| crystal | space group | system | method | result |
|---|---|---|---|---|
| CaSbTe₂F | P4/nmm | cell parameters taken from CaSbSe₂F | r2SCAN+D3(BJ) | theoretical band gap 0.00 eV |
| H₄CrNBr₃ | P6₃ | - | DFT-PBEsol | largest spin moment on one atom 3.606 μB |